{"compound": "Ga2Pt2ScLa", "space_group": "P-3m1", "method": "DFT-r2SCAN", "mean atoms-in-molecules (AIM) charge on La [e]": 1.63, "mean atoms-in-molecules (AIM) charge on Sc [e]": 1.62, "mean atoms-in-molecules (AIM) charge on Pt [e]": -1.69, "mean atoms-in-molecules (AIM) charge on Ga [e]": 0.06}